First-principles data

* an isolated pair of neutral B and Mg atoms, lowest electronic state found, positive if the Mg end is positive: scalar-relativistic r²SCAN permanent dipole moment (PDM) at R = 2.2 Å 2.00 D
* gaseous Mo(HCOO)Cp(CO)2: ωB97X-D3(BJ) permanent dipole moment 3.62 D
* gaseous PF3: PBE0-D3(BJ) permanent dipole moment 0.98 D, energy of the highest-lying occupied molecular orbital -9.26 eV, computed HOMO–LUMO gap 8.78 eV, ZPE 22.5 kJ mol⁻¹, S°_298 273 J/(mol K), wavenumber of the strongest IR-active mode in the harmonic approximation 857 1/cm